crystal & space group & theory & G-modulus [GPa] & Young's modulus [GPa] & Poisson's ratio σ & density [g/cm3] & inverse volume compressibility [GPa] & A^U \\
\hline
Nb3GeN & Cmcm & r2SCAN & 101 & 263 & 0.31 & 8.38 & 223 & 0.51 \\
MnAg$_2$Au$_5$ & I4/mmm & r2SCAN & 29.3 & 81.9 & 0.40 & 15.2 & 133 & 0.90 \\
La$_2$RuPt & P4/mmm & r2SCAN & 22.2 & 61.8 & 0.39 & 10.2 & 95.4 & 2.5 \\
Y$_4$Pd$_{12}$Zn & Im$\bar{3}$m & r2SCAN & 42.4 & 115 & 0.36 & 9.56 & 137 & 0.01 \\
Mn4SnSb3 & P-6m2 & r2SCAN & 34.7 & 85.9 & 0.24 & 6.82 & 54.0 & 0.61 \\
Y$_2$HfO$_5$ & Cmcm & r2SCAN & 51.5 & 139 & 0.35 & 5.84 & 153 & 2.3 \\
Ti$_6$Ni$_7$Zn$_{16}$ & Fm$\bar{3}$m & r2SCAN & 53.5 & 142 & 0.33 & 7.36 & 136 & 1.3 \\
LaPdScTe$_3$ & P2$_1$/m & r2SCAN+rVV10 & 23.8 & 62.6 & 0.31 & 6.88 & 54.7 & 1.5 \\
Hf$_2$Rh$_3$Sn$_2$ & R3m & r2SCAN & 60.1 & 161 & 0.34 & 11.6 & 170 & 0.40 \\
Fe2Co5Ir & I4/mmm & r2SCAN & 102 & 265 & 0.30 & 10.6 & 217 & 1.9 \\
Mo2Rh5Pt & Amm2 & r2SCAN & 130 & 340 & 0.31 & 13.2 & 294 & 0.08 \\
CaLaCuTe2Se & Cmcm & r2SCAN+rVV10 & 22.9 & 59.4 & 0.29 & 5.74 & 48.0 & 0.58 \\